1. VW (space group Fd-3m), neutral vanadium-on-tungsten antisite defect, 32-atom supercell: DFT-PBEsol density of states N(E) averaged over approximately E_F ± 0.4 eV 1.009 states/eV per atom
2. Ga3AlP3As (space group Pmm2), neutral V_As, 32-atom supercell: DFT-r2SCAN total spin magnetic moment of the cell 0.979 μ_B, largest local spin magnetic moment μ_spin 0.098 μ_B
3. HfZrSiGeO8 (space group I-4m2): HSE06+BSE binding energy E_b of the lowest-energy direct exciton 0.684 eV, E_X (lowest bright state) 6.168 eV, n_BSE(589 nm) 2.048
4. chalcopyrite ZnSnAs2 (space group I-42d): DFT-r2SCAN calculated band-gap energy 0.36 eV; vs lab value: band gap 0.67 eV
5. Mg2CdS2Se (space group Cmc2_1), (010) slab, d_slab = 10.7 Å: SCAN ionization energy 6.42 eV
6. Nb2V3Al (space group P63/mmc): DFT-PBEsol lowest zone-center optical phonon frequency (negative if imaginary) 100.2 cm^-1
7. Ta2Pt3S2Se8 (space group P-1), Sb_Ta, 1 out of 4: r2SCAN+D3(BJ) cell length a 3.686 Å, b-axis length 8.320 Å, lattice constant c 11.47 Å, average nearest-neighbor distance at the 6-coordinate dopant site 2.726 Å, change in average atomic volume 4.430 %
8. Y5Al3C4 (space group P4/mbm): r2SCAN+SOC density of states N(E) averaged over approximately E_F ± 0.4 eV 0.271 states/eV per atom
9. Cs4Mg2Cd2SbAs3 (space group Fmm2): PET-OMat-S (machine-learned potential) aggregate shear-wave velocity V_S 1.568 km s⁻¹, Debye temperature from elastic wave velocities 159.2 K
10. Pb4S3Se (space group Pmmn), (100) slab, d_slab = 4.2 Å: DFT-PBEsol γ_surf 0.26 J m⁻²
11. Pd2MnTe4 (space group I41/amd), Sb substituting for Te, 1 in 16: DFT-PBEsol density of states N(E) averaged over approximately E_F ± 0.4 eV 0.640 states/eV per atom, spin polarization around the Fermi energy -12.65 %, total spin magnetic moment of the cell 10.21 μ_B, largest local spin magnetic moment μ_spin 3.045 μ_B
12. Si7Ge2Sn5 (space group Cm), neutral Si vacancy (site 1 of 7), 42-atom cell: HSEsol (remark: doubtful: the moment doesn't fit the electron count, so bands are partly filled on this k-mesh) calculated energy gap between occupied and unoccupied states 0.000 eV, total spin magnetic moment of the cell 0.999 μ_B, largest local spin magnetic moment μ_spin 0.120 μ_B
13. BaPdN (space group P4_2/mmc): rev-vdW-DF2 density of states N(E) averaged over approximately E_F ± 0.4 eV 0.427 states/eV per atom
14. Pt5Ni3 (space group P4/mmm): PBEsol+DMFT max. long-lived d moment (PM state) 0.354 μ_B, largest instantaneous d-shell magnetic moment 1.068 μ_B
15. CsC2N2I3 (space group Pmmn), O substituting for N, 1 in 8: DD-RSH-CAM calculated energy gap between occupied and unoccupied states 3.021 eV, total spin magnetic moment of the cell 1 μ_B, largest local spin magnetic moment μ_spin 0.428 μ_B
16. La5Pd2Ga (space group Fmmm), neutral Ga interstitial, 32-atom cell: DFT-HSE06 density of states N(E) averaged over approximately E_F ± 0.4 eV 0.773 states/eV per atom
17. α-TeO2, Cd_Te, 1 out of 16: r2SCAN+rVV10 energy of substitution 2.32 eV
18. Cr2GaC MAX phase: PBEsol+DMFT max. long-lived d moment (PM state) 0.343 μ_B, largest instantaneous d-shell magnetic moment 1.934 μ_B
19. Nb3N2 (space group R-3c), neutral H_i, 40-atom supercell: DFT-r2SCAN density of states N(E) averaged over approximately E_F ± 0.4 eV 0.440 states/eV per atom
20. Bi3SbSe2Te4 (space group Cm): HSE06+D3 calculated band-gap energy 0.93 eV
21. Ba3Zn2Pb4 (space group C2/m): DFT-r2SCAN calculated band-gap energy 0.00 eV
22. RbVOBr4 (space group C2): HISS calculated energy gap between occupied and unoccupied states 2.492 eV
23. TaMn4Ru (space group F-43m), Ni substituting for Ru, 1 in 4: DFT-r2SCAN (remark: doubtful: the average over energy may be far from the value at the Fermi level itself, and can even change the other way) density of states N(E) averaged over approximately E_F ± 0.4 eV 1.144 states/eV per atom
24. Cs2SrCdAs2 (space group P-4m2), Ge_As, 1 out of 16: r2SCANh calculated widest band gap in the vicinity of the Fermi level 1.210 eV, calculated energy gap between occupied and unoccupied states 1.210 eV, total spin magnetic moment of the cell 1 μ_B, largest local spin magnetic moment μ_spin 0.504 μ_B